Ta3WC2 (P3m1), neutral C vacancy (next to 6 Ta), 24-atom cell | GGA-PBEsol | average outward displacement of the defect's nearest neighbors: 0.019 angstrom | greatest distance moved by any host atom: 0.026 angstrom
In₄Sb₂AsP (P-42m), neutral indium on the arsenic site (In_As), simulation box of 32 atoms | GGA-PBE | average outward displacement of the defect's nearest neighbors: 0.106 angstrom | greatest distance moved by any host atom: 0.209 angstrom
AlSc₂N₃ (Immm), neutral aluminum on the scandium site (Al_Sc), simulation box of 30 atoms | GGA-PBE | average outward displacement of the defect's nearest neighbors: -0.075 angstrom | greatest distance moved by any host atom: 0.085 angstrom
WMoSe4 (Pmmn), neutral W-on-Mo antisite, 24-atom cell | r²SCAN+D3(BJ) | average outward displacement of the defect's nearest neighbors: 0.000 angstrom | greatest distance moved by any host atom: 0.007 angstrom
Zr₂GeSiS₂ (P-4m2), neutral missing germanium atom (v_Ge), simulation box of 24 atoms | GGA-PBEsol | average outward displacement of the defect's nearest neighbors: -0.031 angstrom | greatest distance moved by any host atom: 0.083 angstrom
α-AlF3 (R-3c), neutral Al vacancy, 32-atom cell | GGA-PBE | average outward displacement of the defect's nearest neighbors: -0.038 angstrom | greatest distance moved by any host atom: 0.244 angstrom
alpha-CTa₂ (P-3m1), neutral missing tantalum atom (v_Ta), simulation box of 27 atoms | GGA-PBEsol | average outward displacement of the defect's nearest neighbors: 0.053 angstrom | greatest distance moved by any host atom: 0.055 angstrom
alpha-Ti₃C₂Si, neutral missing carbon atom (v_C), simulation box of 48 atoms | GGA-PBEsol | average outward displacement of the defect's nearest neighbors: 0.058 angstrom | greatest distance moved by any host atom: 0.068 angstrom